[PBEsol] CaPt2Ga2, slab cut parallel to the (100) plane, approximately 8 Å thick, indexed in the unit cell of the ordered structure: unit-cell edge length a = 4.092 angstrom, lattice parameter b = 11.17 angstrom, nearest-neighbor distance averaged over all atoms = 2.605 angstrom, distance between the outermost atomic planes = 6.209 angstrom